Computed values

With DD-PBE0 on HSE06 geometries, we obtain for S on Si's site next to interstitial F in diamond cubic Si [Fd-3m] (charge 0, spin 1/2, about Cs symmetry, nucleus: S with 3 Si at 2.31 Å and 1 F at 2.47 Å, part of the defect, 2.31 Å from the atom with the most spin) (remark: probably depends on the cell's size; sensitive to the k-mesh) a ³³S nuclear quadrupole coupling constant of 24.1 MHz and a N↑ − N↓ in the atom's Voronoi cell of 0.034 electrons.